First-principles data

cubic AgIn5S8 [F-43m]
functional: DFT (PBE)
remark: doubtful: the gap is so narrow that the bands may be crossed or inverted
theoretical smallest direct gap: 0.179 eV

Ge3S2Se [P-3m1]
functional: MACE-MPA-0 (machine-learned potential)
shear modulus (Hill average): 32.31 GPa
Young's modulus (Hill average): 83.44 GPa
elastic constant C11: 107.7 GPa
elastic constant C12: 38.36 GPa
elastic constant C13: 53.87 GPa
elastic constant C33: 91.59 GPa

BiSb3SeTe5 [Cm], +1.2% biaxial strain in the (100) plane
functional: MACE-MPA-0+D3(BJ) (machine-learned potential)
energy relative to the unstrained cell: 1.513 meV/atom
mean in-plane stress, positive in tension: 0.636 GPa

Sc2CH2 [I-4m2]
functional: DFT (PBEsol)
density: 2.063 g/cm³
mean distance to the nearest neighbour: 2.019 Å
lattice constant a: 3.834 Å
lattice constant c: 11.38 Å
mean distance from the Sc site to its 5 nearest neighbours: 2.082 Å

monoclinic Mo4SSe6Te [Pm], +3% uniaxial strain along [010]
functional: PBE+D3(BJ)
lattice constant a: 5.651 Å
lattice constant b: 3.388 Å
lattice constant c: 12.76 Å
density: 6.918 g/cm³
mean distance to the nearest neighbour: 2.507 Å
shortest distance from S to its first shell of neighbours: 2.392 Å

rhombohedral TiBiRu2O6 [R3]
functional: vdW-DF-C09
density of states within about 0.2 eV of the Fermi level: 0.555 states/eV per atom
spin polarisation near the Fermi level: -60.26 %
largest spin moment on one atom: 0.474 μB

orthorhombic BPS4 [I222], +2.4% biaxial strain in the (001) plane
functional: CHGNet 0.3.0+D3(BJ) (machine-learned potential)
remark: doubtful: it relaxed to a cell whose proportions differ from the given one's by over 8%; without LO-TO splitting
highest zone-center phonon frequency: 430 cm⁻¹

hcp Ag [P63/mmc]
functional: r2SCAN meta-GGA
density of states within about 0.2 eV of the Fermi level: 0.276 states/eV per atom

cubic TaIr3 [Pm-3m], on the lattice of HfIr3
functional: DFT-LDA
theoretical band gap: 0.00 eV

Ta2Si3C2Ge3 [R3m]
functional: SCAN
remark: doubtful: it includes the strain energy of another functional's geometry
formation energy: 0.37 eV per atom

cubic Bi2Cr2O7 [Fd-3m]
functional: PBE+U
lattice constant a: 10.67 Å

orthorhombic V2HfTa2C5 [Immm], -0.8% biaxial strain in the (010) plane
functional: DFT (PBEsol)
volume: 10.3 Å³ per atom